Bi2LaO4Cl (P4/mmm), (001) in-plane biaxial strain of +0.5%
functional: HSE06
onset of strong absorption (10 per μm): 4.113 eV
reflectance at 589 nm: 15.59 %
refractive index at 589 nm: 2.305
extinction coefficient at 589 nm: 0.000
refractive index at 193 nm: 2.776
extinction coefficient at 193 nm: 1.269

Hg5Be3S7Se (P3m1)
functional: PET-OMat-S (machine-learned potential)
formation energy: -0.32 eV/atom

Sc5Ge3 (P6_3/mcm), +2.4% uniaxial deformation along [1-100], cell otherwise fixed
functional: PBEsol
calculated band gap: 0.00 eV

CaLaInSn (Amm2)
functional: PBEsol
volume: 30.5 Å³/atom

AuSb (P2_1/m)
functional: LDA (VWN)
density of states within about 0.2 eV of the Fermi level: 0.419 states/eV per atom
mean Fermi velocity: 10.51 10⁵ m/s

cobalt phosphoselenide (P2_1/c), (100) in-plane biaxial strain of +1.2%
functional: HSE06
calculated smallest direct gap: 1.518 eV
energy relative to the unstrained cell: 4.537 meV/atom
mean in-plane stress, positive in tension: 4.145 GPa

FeSi2C6P6 (P-31m)
functional: LDA
remark: doubtful: it includes the strain energy of another functional's geometry
formation energy: 1.21 eV/atom

SrGeZnSb2 (Cmc2_1)
functional: r2SCAN
density: 5.598 g/cm³
mean distance to the nearest neighbour: 2.855 Å
lattice constant a: 4.570 Å
lattice constant b: 17.17 Å
lattice constant c: 7.092 Å
mean distance from the Ge site to its 14 nearest neighbours: 3.434 Å

silicon monotelluride (C2)
functional: r²SCAN+D3(BJ)
volume: 30.8 Å³/atom

Pt2CoFe9 (C2/m)
functional: PBEsol
calculated band gap: 0.00 eV

In2CuCo2 (I4/mmm)
functional: vdW-DF-cx+SOC
largest spin moment on one atom: 1.467 μB
largest orbital moment on one atom, in size: 0.087 μB

Ga3CoTi4 (P4/mmm)
functional: HSE06
density of states within about 0.2 eV of the Fermi level: 0.498 states/eV per atom

MgZr3C (Pm-3m)
functional: MACE-MPA-0 (machine-learned potential)
lowest optical phonon at the zone centre (negative if imaginary): 125.0 cm⁻¹

CAtN (R3m)
functional: rVV10
shear modulus (Hill average): 11.18 GPa
Young's modulus (Hill average): 28.18 GPa
elastic constant C11: 15.11 GPa
elastic constant C12: 5.66 GPa
elastic constant C13: 2.03 GPa

C6F8O4 (P-1), +1.5% [100] uniaxial strain
functional: HSE06+D3
calculated smallest direct gap: 4.576 eV

hafnium nitride (P6_3/mmc), -1.5% [0001] uniaxial strain
functional: HISS
calculated band gap: 0.00 eV
experiment: unstrained HfN (Fm-3m): band gap 0 eV (a metal, no gap)